Computed values

amorphous InGaZnO_x (In/Ga/Zn molar ratio 2/3/1), In atom (neighbours O at 2.15, 2.20, 2.21, 2.21 and 2.45 Å; H at 1.83 Å; nearest metal In at 3.00 Å; 1.83 Å from the defect) at an O vacancy holding two H (charge 0; as two H on metals; the missing O was bonded to 1 In and 2 Ga; nearest metals Ga at 1.8 Å, In at 2.2 Å, Ga at 2.4 Å, Ga at 3.4 Å and Ga at 3.8 Å) | HSE06 on r2SCAN geometries (remark: such values missed their lab check, which had only other elements; a learned potential made the glass) | ¹¹⁵In NQCC (C_Q) -281 MHz | asymmetry parameter η of the electric field gradient tensor 0.27
a-InZnO (In:Zn = 5:1), In atom (neighbours O at 2.09, 2.10, 2.14, 2.18 and 2.24 Å; nearest metal In at 3.17 Å; 2.1 Å from the defect) at an O vacancy (charge +2; the missing O was bonded to 4 In; nearest metals In at 2.1 Å, In at 2.4 Å, In at 2.6 Å, In at 3.1 Å and In at 3.1 Å) | r2SCAN meta-GGA (remark: such values missed their lab check, which had only other elements; a learned potential made the glass) | ¹¹⁵In NQCC (C_Q) 163 MHz | asymmetry parameter η of the electric field gradient tensor 0.50